Σ9(221)[1-10] STGB in CsCl-type NiAl with Mn substituted for Al, 1.35 solute atoms per nm² / DFT-r2SCAN (remark: a lower structure may exist) / shortest Mn-Ni distance: 2.46 Å / shortest Mn-Al distance: 2.64 Å / Bader charge of the Mn solute: 0.53 e / expansion normal to the boundary, relative to the clean one: -0.02 Å / magnetic moment of the Mn solute: 3.68 μB